We ran rev-vdW-DF2//r2SCAN+rVV10 on the reaction Zr-O-H* + Hf(NMe2)4 → Zr-O-Hf(NMe2)3* + HNMe2 (next cycle's ligand exchange; following O-H* + ZrCl4 → O-ZrCl3* + HCl and then O-ZrCl3* + H2O → O-ZrCl2(OH)* + HCl and then O-ZrCl2(OH)* + H2O → O-ZrCl(OH)2* + HCl and then O-ZrCl(OH)2* + H2O → O-Zr(OH)3* + HCl; the grafted Zr is bonded to one O and one OH of the surface) on α-cristobalite SiO₂(101) terminated by 4.9 non-geminal single silanol groups per nm² (1.63 nm² cell) (remark: r2SCAN+rVV10 missed its lab check on barriers; a lower path may exist) and found that its Ea from the adsorbed state is 0.09 eV, its apparent activation energy (TS relative to the separated reactants) is -1.62 eV, its backward barrier from the adsorbed products is 0.97 eV and its max(Ej − Ei) over all states i and later states j of the reaction path, including the desorbed state is 1.33 eV.